Calculated properties

We ran r2SCAN+rVV10 on SrIn2S4 (Cccm) (at 600 K) and found that its phonon frequency at which cumulative κ_lat reaches 50% of the total is 35 1/cm and its phonon frequency at which cumulative κ_lat reaches 90% of the total is 123 1/cm.

When negative charge carriers (e⁻) in Ag3Ga(PO4)2 (C2/m) is calculated with HSE06 + spin-orbit coupling, the Seebeck coefficient at 300 K and a carrier concentration of 1e+18 cm⁻³ is -406 μV K⁻¹, the Seebeck coefficient at 300 K and a carrier concentration of 1e+19 cm⁻³ is -215 μV K⁻¹ and the Seebeck coefficient at 300 K and a carrier concentration of 1e+20 cm⁻³ is -70 μV K⁻¹.

We ran r2SCAN meta-GGA on CaCuP2O7 (P21/c) (remark: without LO-TO splitting) and found that its maximum zone-center phonon frequency (no LO-TO splitting) is 1200 1/cm.

We ran r2SCAN + spin-orbit coupling on holes in CaAgAs (P-62m) (remark: The undoped crystal's own electrons and holes change the coefficient by 10 μV/K or more up to 10¹⁸ per cm³ at 300 K, up to 10¹⁹ at 600 K and up to 10¹⁹ at 900 K, and the second set's often at heavier doping and lower temperature too. Those values hang on the gap, and on giving electrons and holes the same relaxation time. r2SCAN usually makes a gap too narrow. HSE06 gives these bands a gap of 0.07 eV) and found that its Seebeck coefficient at 600 K and a carrier concentration of 1e+18 cm⁻³ is 43 μV K⁻¹, its Seebeck coefficient at 600 K and a carrier concentration of 1e+19 cm⁻³ is 109 μV K⁻¹ and its Seebeck coefficient at 600 K and a carrier concentration of 1e+20 cm⁻³ is 68 μV K⁻¹.

When ZnSe2O5 (C2/c) is calculated with r2SCAN meta-GGA, the optical permittivity ε_opt is 3.78, the ionic dielectric constant is 6.54, the refr. index is 1.95, the refractive index anisotropy (Δn) is 0.272, the sub-bandgap reflectance is 0.103 and the electronic polarizability is 12.3 Å³ per formula unit.

We ran r2SCAN meta-GGA on AgGaSiS4 (I-4) and found that its refractive index for light polarized perpendicular to the c axis is 2.341 and its refractive index for light polarized along the c axis is 2.324.

When BaRuSbO6 (P312) (temp. 600 K) is calculated with r2SCAN meta-GGA, the lattice contribution to the thermal conductivity is 3.2 W/(m K), the κL (isotopically pure) is 3.2 W/(m K), the lattice thermal conductivity at a crystallite size of 100 nm is 2.7 W/(m K), the lattice thermal diffusivity αL is 1.3 mm²/s, the volumetric heat capacity at constant volume is 2.48 MJ/(m³ K) and the Cv-weighted anharmonic phonon linewidth as % of frequency is 2.7.

We ran r2SCAN meta-GGA on Ag2Ga2GeO6 (C2/m) and found that its electron Fröhlich coupling constant is 1.19, its stabilisation energy of the electron polaron is 80 meV, its electron polaron effective mass is 0.50 m0, its dimensionless Fröhlich hole–phonon coupling constant is 2.51, its polaronic binding energy of a hole is 173 meV and its polaron-renormalised hole mass is 3.2 m0.